DFT results

PbLa₂TiO₆ [No. 14] was studied in r2SCAN+rVV10, where its calculated Eg equals 2.22 eV.
LaY₂TiO [No. 123] was studied in HSE06, where its calculated Eg equals 0.00 eV.
Ge₃Si [No. 160] (+2% (0001) biaxial strain, out-of-plane dimension fixed) was studied in GFN1-xTB (tight binding), where its calculated Eg equals 0.30 eV.
Pb4O2SBr2 [C2/m] was studied in evGW0@r2SCAN, where its calculated Eg equals 2.66 eV.
Within TASK, Sr₂SSe [No. 166] is found to have a calculated Eg of 3.83 eV.
Within HSE06, KSrBiI₆ [No. 149] is found to have a calculated Eg of 3.71 eV.
F [R-3m] (at 1.5 GPa) was studied in PBEsol+D3, where its calculated Eg equals 2.30 eV.
CuAu-ordered CuInS₂ was studied in r2SCAN0, where its calculated Eg equals 2.02 eV. In experiments on CuInS2 (I-42d), the band gap is 1.53 eV (bulk).
Within r²SCAN, NbCu2Ag [P4/mmm] is found to have a calculated Eg of 0.00 eV.
Within SCAN0, Ga₃AlAsSb₃ [No. 25] is found to have a calculated Eg of 1.53 eV.
CaZnP [No. 12] was studied in mBEEF, where its calculated Eg equals 1.03 eV.
Within GW (G₀W₀@r2SCAN), MnPbF₆ [No. 2] (fixed MnSnF₆ cell) is found to have a calculated Eg of 5.55 eV.
GaAl₅P₃As₃ [No. 25] was studied in PBEsol, where its calculated Eg equals 1.01 eV.
Within HSE06, Sr2LaAgF8 [I4/mmm] is found to have a calculated Eg of 5.51 eV.
Rb₂HgGeSe₄ [No. 82] was studied in PBEsol, where its calculated Eg equals 1.05 eV.
MgSnBr₆ [No. 148] ((0001) in-plane biaxial strain of -1.5%) was studied in HSE06, where its calculated Eg equals 2.32 eV.
Within B1WC, thortveitite (Sc2Si2O7) [C2/m] (+1% uniaxial strain along [001], other dimensions held) is found to have a calculated Eg of 6.08 eV.
Within HSE06, YScV₂O₈ [No. 82] ((001) in-plane biaxial strain of -0.75%) is found to have a calculated Eg of 4.07 eV.
Within optB86b-vdW, Ru₂Pt₃ [No. 166] (+2.4% (0001) biaxial strain, out-of-plane dimension fixed) is found to have a calculated Eg of 0.00 eV.
Ba₃SrAu₂O₄I₂ [No. 8] was studied in DD-r2SCANH+SOC, where its calculated Eg equals 4.20 eV.
Within LAK, ScGaAl₂N₄ [No. 25] ((001) in-plane biaxial strain of +4.5%) is found to have a calculated Eg of 3.29 eV.
Y₂ZrScP₂ [No. 71] ((001) in-plane biaxial strain of +0.8%) was studied in HSE06, where its calculated Eg equals 0.00 eV.
cinnabar (HgS) [No. 154] (+3% (0001) biaxial strain, out-of-plane dimension fixed) was studied in LDA, where its calculated Eg equals 1.48 eV. In experiments on unstrained HgS (cinnabar (alpha), P3121), the band gap is 2.1 eV (direct).
V₂O₅ [No. 9] was studied in HSE06, where its calculated Eg equals 2.81 eV. Measurements on V2O5 (Pmmn) find a band gap of 2.3 eV.